Calculated properties

PET-OMat-S (machine-learned potential) gives cubic NiAlAs in F-43m (remark: without LO-TO splitting) a highest phonon wavenumber at q = 0 (without LO–TO splitting) of 262 cm-1.